Within HSE06, Bi4Sc2Ba3 [C2/m, monoclinic] is found to have a calculated band gap of 0.61 eV.
Within HISS, the (10-10) facet of In3Rh2Sc3 [P-62m, hexagonal] (19.2-Å-thick slab) is found to have a calculated band gap of 0.00 eV.